Within r²SCAN, substitutional Li on the Ga site at a pure-screw threading dislocation (b = c) in GaN (gallium(III) nitride) in P63mc (b = [0001], line direction [0001], lowest-energy core found, one defect every 10.4 Å along the line) (remark: this method missed its lab check in Si) is found to have a dislocation binding energy with the Fermi level at the middle of the band gap, positive if attractive, defect charge -2 in the bulk and +1 at the dislocation core of 3.17 eV, an E_b to the dislocation (q = +1, E_b > 0 attractive) of 5.78 eV, an E_b to the dislocation (q = 0, E_b > 0 attractive) of 4.23 eV, an E_b to the dislocation (q = -1, E_b > 0 attractive) of 2.47 eV and an E_b to the dislocation (q = -2, E_b > 0 attractive) of 1.43 eV.

W on Si's site at the C core of the basal 30° Shockley partial in SiC in P63mc (4H polytype, Burgers vector 1/3⟨1-100⟩, line along ⟨11-20⟩, glide plane (0001), core structure: glide set, with its core atoms paired along the line, one defect per 12.3 Å of line) was studied in HSE06 on r2SCAN geometries (remark: the same calculation in r2SCAN missed its lab check in Si), where its segregation energy to the dislocation with E_F at VBM + 0.46 eV, sign chosen so that positive means attraction equals 0.67 eV and its segregation energy to the dislocation with E_F at VBM + 2.39 eV, sign chosen so that positive means attraction equals 1.83 eV.

Substitutional V on the Al site at a pure-screw threading dislocation (b = c) in AlN (aluminum nitride) in P63mc (b = [0001], line direction [0001], lowest-energy core found, one defect every 10.0 Å along the line) was studied in HSE06 on r2SCAN geometries (remark: the same calculation in r2SCAN missed its lab check in Si), where its E_b to the dislocation (q = 0, E_b > 0 attractive) equals 1.37 eV, its E_b to the dislocation (q = +2, E_b > 0 attractive) equals 2.05 eV, its E_b to the dislocation (q = +1, E_b > 0 attractive) equals 1.46 eV and its E_b to the dislocation (q = -1, E_b > 0 attractive) equals 3.01 eV.

As on Si's site at the perfect 60° dislocation in Si in Fd-3m (Burgers vector 1/2⟨110⟩, line along ⟨110⟩, glide plane (111), core structure: glide set, with a 5/7 ring and its core atoms paired along the line, one defect per 15.4 Å of line) was studied in dielectric-dependent r2SCAN hybrid on r2SCAN geometries (remark: the same calculation in r2SCAN missed its lab check), where its E_b to the dislocation (q = +1, E_b > 0 attractive) equals 0.29 eV.